r²SCAN gives Zn3InGaO6 (R3m, #160) a 11 component of the elastic stiffness tensor in Voigt notation of 244 GPa, a 12 component of the elastic stiffness tensor in Voigt notation of 140 GPa, a 13 component of the elastic stiffness tensor in Voigt notation of 118 GPa, a 33 component of the elastic stiffness tensor in Voigt notation of 265 GPa, a 44 component of the elastic stiffness tensor in Voigt notation of 49.4 GPa and a 14 component of the elastic stiffness tensor in Voigt notation of -4.8 GPa. r2SCAN+rVV10 predicts that SrCaNiSi (R3m) has a reflectance (λ = 450 nm) of 49 %, a reflectance (λ = 550 nm) of 45 %, a reflectance (λ = 633 nm) of 57 % and a reflectance (λ = 650 nm) of 57 %.